Computed values

HSE06 run on beta-gallium oxide, C-Zn pair (CO–ZnGa) (remark: the host may rearrange around C_O–Zn_Ga(+5); C_O–Zn_Ga(+5) may not be converged) finished: pairing energy ((C_O-Zn_Ga)••••• formed from C_O•••• + Zn_Ga•, isolated defects minus complex) = 4.12 eV